| Compound | System | Theory | Remark | Isotropic ⁷⁵As hyperfine coupling a [MHz] | Axial ⁷⁵As hyperfine coupling b (A∥ = a + 2b) [MHz] |
|---|---|---|---|---|---|
| zinc-blende gallium arsenide | Ti-on-Ga substitution, charge -1, spin 1, about Td symmetry, nucleus: As with 4 Ga at 2.44 to 2.45 Å, 6.21 Å from the atom with the most spin, mean of 12 alike | r2SCAN on HSE06 geometries | the isotropic part lacks core polarization; in a test radical the isotropic part was over 25% off the all-electron value | 3.14 | 0.28 |